First-principles data

TiTaCo2Al4 (space group Pmm2, no. 25) / DFT (r2SCAN) / volume per atom 14.0 Å^3/atom
ordered Sn0.5Si0.5Pb3 (space group Amm2, no. 38) / DFT-PBEsol / DOS near EF (about ±0.2 eV) 0.498 states/eV per atom
ordered Mg0.25Hg0.75Se (space group Pc, no. 7), +2% uniaxial strain along [001] / PET-OMAD-S (machine-learned potential) / volume per atom 28.2 Å^3/atom
Y6WS12 (space group R-3, no. 148) / hybrid DFT (HSE06) / theoretical direct band gap 1.459 eV / directional harmonic mean hole mass ⟨1/mh*⟩⁻¹ 0.614 m_e